At the DFT-r2SCAN level, RuSc2Si2 [C2/m] shows an energy of formation of -0.93 eV per atom. At the DFT-r2SCAN level, CaGaPd2 [P6_3/mmc] shows a net moment of 0.00 μB per atom. According to G0W0 with spin-orbit coupling, AlAsSZn [R3m] has a computed band gap of 2.62 eV. At the r2SCAN with independent particles and HSE06's gap level, orthorhombic calcium hafnate [Pnma] shows a Abbe number of 45.2, a spread of the onset of absorption between polarisations of 0.12 eV, an electronic permittivity by independent particles of 3.82, a limiting solar efficiency of a film 500 nm thick of 0.0 % and an absorption coefficient at 589 nm of 0.00 per μm. According to DFT-r2SCAN, Y4InN3 [P63/mmc] has a bulk modulus of 118 GPa. At the DFT-r2SCAN level, La10Sn3Te3 [P-62m] shows a bulk modulus of 52 GPa. At the DFT-r2SCAN level, Cl2GeLa2 [P-3m1] shows a bulk modulus of 24 GPa. According to Boltzmann equation in the hybrid HSE06, weberite-type calcium pyroantimonate has a share of the lattice thermal conductivity that is tunnelling between modes at 300 K by the Boltzmann equation in HSE06 of 23.92 %, a ratio of the best direction's lattice thermal conductivity to the worst's at 300 K by the Boltzmann equation in HSE06 of 1.36, a lattice thermal conductivity in its worst direction at 300 K by the Boltzmann equation in HSE06 of 2.41 W/(m K), a mean width of the phonons, as a share of their frequency, at 300 K by the Boltzmann equation in HSE06 of 4.82 % and a mean lattice thermal conductivity in HSE06 at 300 K of 2.8 W/(m K). According to r2SCAN+rVV10, AgIn3Sb2Te2 [P-4m2] has a volume of 34.1 Å³ per atom. At the r2SCAN+DMFT at 600 K with a fixed double counting, paramagnetic, from the conductivity under 0.5 eV level, Mn3Sn2 [Pnma] shows a plasma energy of the conductivity under 0.5 eV by DMFT of 3.20 eV. At the a fit to the RPA's screening (on r2SCAN's bands) level, As2Ga2Sr [P2/m] shows an inverse range of the screening of 1.20 Å⁻¹. According to r2SCAN+U+rVV10, monoclinic gadolinium molybdate has a density of 5.74 g/cm³ and an energy above competing phases of -29 meV/atom. Experimentally, Gd2Mo3O12 (phase not stated) has a density of 4.6 g/cm³.